RhSi (space group Pnma, No. 62), 0.2 atomic percent excess silicon by PBEsol + transition-state theory with r2SCAN vibrations (remark: the same calculation in r2SCAN missed its lab check on diffusion in compounds; a lower path may exist) => Ea of the net-transport (non-tracer) diffusivity of Rh along a at 300 °C 3.31 eV, log₁₀ of the a-axis Rh diffusivity for net mass transport (not the tracer diffusivity) in cm²/s at 100 °C -46.8, log₁₀ of the a-axis Rh diffusivity for net mass transport (not the tracer diffusivity) in cm²/s at 300 °C -31.8, log₁₀ of the a-axis Rh diffusivity for net mass transport (not the tracer diffusivity) in cm²/s at 400 °C -27.4
AlRh (space group Pm-3m, No. 221), 0.2 atomic percent excess aluminum by r2SCAN + transition-state theory with r2SCAN vibrations (remark: this method missed its lab check on diffusion in compounds; a lower path may exist) => Arrhenius activation energy of the Rh net-transport diffusion coefficient (not the tracer one) at 300 °C 3.57 eV, base-10 logarithm of the net-transport diffusion coefficient of rhodium, as distinct from its tracer value, in cm²/s at 100 °C -50.5, base-10 logarithm of the net-transport diffusion coefficient of rhodium, as distinct from its tracer value, in cm²/s at 300 °C -33.7, base-10 logarithm of the net-transport diffusion coefficient of rhodium, as distinct from its tracer value, in cm²/s at 400 °C -29.0, Arrhenius prefactor of the net-transport (non-tracer) diffusivity of Rh 0.005 cm²/s, Va of D_Rh (net-transport diffusivity, not tracer) 0.49 atomic volumes